DFT results

crystal & space group & system & functional & remark & result & experimental value \\
\hline
gaseous Te(NCO)2⁺ & - & doublet, cation of: bis(isocyanato)tellurium & ωB97X-D3(BJ) & - & zero point energy (ZPE) 0.732 eV; harmonic wavenumber of the lowest-frequency vibration 58 1/cm; highest ν_harm 2377 1/cm & - \\
Rh & Fm-3m & (112) surface, unreconstructed, vicinal to (111) & RPBE on rescaled PBEsol geometries & not checked against measurements & work function Φ 4.7 eV & Rh (Fm-3m): work function = 4.98 eV (thermionic) \\
C on the O site of o-Hf0.5Zr0.5O2 sandwiched between TiN(111) electrodes having 5.6 more O per nm² & - & at interface 1, 1.4 Å away from the last atomic plane of the electrode, bonded to 2×Hf and 3×Ti, 6.3×10¹³ cm⁻² & r²SCAN & one site in one model & defect-to-electrode electron transfer (Bader charge analysis) -0.62; shortest bond distance from the C atom, to a neighboring Ti 2.08 Å; Bader charge on C -2.01 e & - \\
electron-induced heterolytic cleavage SiHClI → SiClI⁺ + H⁻ in the gas phase & - & - & PBE0-D3(BJ)//ωB97X-D3(BJ) & not checked against measurements & thermochemical threshold Eth(0 K) 10.49 eV & - \\
amorphous indium zinc oxide with an atomic In:Zn ratio of 1:3 & - & H atom (of a hydroxyl; nearest O at 1.003 and 1.65 Å; its O has Zn at 2.03 Å (which has 4 O), Zn at 2.04 Å (4 O), Zn at 2.09 Å (4 O)) at interstitial H (charge +1; as a hydroxyl; nearest metals Zn at 2.3 Å, Zn at 2.4 Å, Zn at 2.4 Å, Zn at 2.6 Å and Zn at 2.6 Å) & HSE06 on r²SCAN geometries & such values missed their lab check, which had only other elements; a learned potential made the glass & nuclear quadrupole coupling constant C_Q of ²H 0.184 MHz; asymmetry parameter of the nuclear quadrupole interaction 0.02 & - \\
amorphous SiO2 with 4.1×10¹⁴ OH/cm² & - & reaction O-H* + RuO4 → O-RuO3(OH)* at a full inhibitor layer of butanoic acid (bound by nPrCOOH + OH* → C4H7O2* + H2O; 3.4 per nm²), less one molecule per cell,, lateral cell area 1.45 nm², under 10 Pa of gas & transition-state theory on rev-vdW-DF2//r²SCAN+rVV10 & not checked against measurements; one patch of a glass that a learned potential made; the product can fall back, so it assumes a further step that takes 1 s; the slab has a lower form; with estimated vibrations & lg(r_net / s⁻¹) per site, competing pathways excluded, T = 150 °C -21.9; lg(r_net / s⁻¹) per site, competing pathways excluded, T = 250 °C -20.1; lg(r_net / s⁻¹) per site, competing pathways excluded, T = 350 °C -18.8 & - \\
amorphous InGaZnO4 (cooled at 3 K/ps) & - & O atom (bonded to 2 In and 2 Ga at 1.85 to 2.39 Å), defect-free, quenched sample 3 & HSE06 on r²SCAN geometries & such values missed their lab check; a learned potential made the glass; the sign means little, as η is near 1 & oxygen-17 quadrupolar coupling C_Q -3.27 MHz & - \\
atomic Cl adsorbed on clean Cu(111) & - & θ = 1.14 nm⁻² & rev-vdW-DF2 & - & minimum Cl-Cu distance between adsorbate Cl and surface Cu 2.38 Å & - \\
Si dangling bond (three O back bonds) near the SiO2/Si(001) interface (model 3) & - & 3.6 Å into the amorphous SiO2 from interface 2, total charge 0, reaction: Si-H + HF → Si-F + H2 & r²SCAN+rVV10 & one path at one site in one model; more than one step, with one saddle converged; not checked against measurements & forward activation energy 1.61 eV; backward barrier 2.56 eV & - \\
dissociation of adsorbed cyclo[C(CCH2)CCHCHCH] into cyclo[C(CCH)CCHCHCH]* and H* on Ni/Si-terminated NiSi(111) & - & - & harmonic transition-state theory on optB88-vdW//rev-vdW-DF2 & the same calculation in rev-vdW-DF2 missed its lab check on barriers & 200 °C forward rate constant, log10(k/s⁻¹) 3.5; 300 °C forward rate constant, log10(k/s⁻¹) 5.3; 400 °C forward rate constant, log10(k/s⁻¹) 6.6; log10 of the site-normalized backward rate constant in s⁻¹ at unit coverages, 300 °C 0.5 & - \\
zircon (ZrSiO4) & - & P on the Si site (P_Si) & DD-RSH-CAM & this method missed its lab check & charge-state transition level (-/+) referenced to the VBM 6.75 eV; charge-state transition level (-/+) under the CBM 1.23 eV; charge-state transition level (2-/-) referenced to the VBM 7.24 eV; charge-state transition level (2-/-) under the CBM 0.73 eV & - \\
amorphous ZrF4 & - & reaction Zr(acac)* + 3 F* → Zr vacancy + ZrF3(acac)(g) at a top Zr atom (originally bonded to 6 F), 1.39 nm² cell & rev-vdW-DF2//r²SCAN+rVV10 & not checked against measurements; one site of one small amorphous model & desorption energy of the volatile etch product 2.78 eV & - \\
N on O's site in amorphous Ga2O3 & - & at an O site originally bonded to Ga at 1.86 Å, Ga at 1.90 Å, Ga at 1.92 Å & HSE06 & a learned potential made the glass; not checked against measurements, and a related check on crystals missed; a single hole may be bound too weakly; one site in one model & charge-state transition level (0/+) under the CBM 1.31 eV; charge-state transition level (-/0) under the CBM 1.55 eV; charge-state transition level (0/+) referenced to the VBM 1.96 eV; charge-state transition level (-/0) referenced to the VBM 1.72 eV & - \\
amorphous indium gallium zinc oxide (In:Ga:Zn = 1:4:1 in atomic ratio) with interstitial hydrogen & - & - & HSE06 (relaxed in HSE06) & a learned potential made the glass; not checked against measurements; some of its traps are shallow in r2SCAN, and may ionise in a larger cell & standard deviation across sites of the energy of a hydroxyl next to two trapped electrons relative to the hydride in charge state -1 0.53 eV & - \\
gas-phase dissociative electron attachment e⁻ + AlMe(SMe) → Al(SMe)⁻ + CH3 & - & - & PBE0-D3(BJ)//ωB97X-D3(BJ) & not checked against measurements & thermochemical threshold Eth(0 K) 1.35 eV & - \\
the second transition state in the aqueous cleavage of the Si-O bond of Si(OH)3-OH by HF with acetic acid & - & 3 further explicit waters, etchant at 1 mol/L, its parts already together, associative path; at this point: H transfer & ωB97M-V/SMD//B3LYP-D4 & - & Wiberg bond index of the Si–O bond to the leaving group 0.71; partial charge on the central Si from IAO population analysis 1.91 e; IAO partial charge of the leaving oxygen atom -0.90 e & - \\